[r2SCAN+rVV10 shifted to the HSE06 gap] Rb3AsCl6 [P21/c]: refractive index extrapolated to infinite wavelength = 1.81, optical permittivity ε_opt = 3.26, refractive index at 589 nm = 1.86, Δn (long-wavelength limit) = 0.010, birefringence at 589 nm = 0.013, Abbe number (νd) = 19
[r2SCAN+U shifted to the HSE06 gap] FeV3O8 [P-1]: refractive index extrapolated to infinite wavelength = 2.42, optical permittivity ε_opt = 5.86, refractive index at 589 nm = 2.66, Δn (long-wavelength limit) = 0.239, birefringence at 589 nm = 0.333, photon energy at which the direct absorption coefficient reaches 1 μm⁻¹ = 2.37 eV